{"compound": "C1 Ge1 Pb1 Sn1", "space_group": "No. 156", "method": "MACE-MPA-0 (machine-learned potential)", "single-crystal elastic constant C44 [GPa]": 6.22, "Hill-averaged Poisson ratio": 0.401, "longitudinal sound velocity v_l (polycrystalline) [km/s]": 3.252, "shear sound speed (polycrystalline) [km/s]": 1.320, "Debye temperature Θ_D from the average sound velocity [K]": 156.7}
{"compound": "Al3 N1 P2", "space_group": "No. 156", "method": "revPBE", "single-crystal elastic constant C44 [GPa]": 44.75, "Hill-averaged Poisson ratio": 0.274, "H_V (empirical estimate) [GPa]": 7.409, "longitudinal sound velocity v_l (polycrystalline) [km/s]": 7.972, "shear sound speed (polycrystalline) [km/s]": 4.446, "Debye temperature Θ_D from the average sound velocity [K]": 567.7}